Simulation summary

PbSnSTe [P2₁/m], (010) face, film thickness 6.5 Å
functional: GGA-PBEsol
electron affinity (EA): 4.11 eV

Tl₂InBiBr₆ (thallium indium bismuth bromide) [R3], Te_Br (site 2 of 2), sublattice concentration 1/18
functional: HSE
remark: doubtful: it includes the strain energy of another functional's geometry
substitution energy: 1.88 eV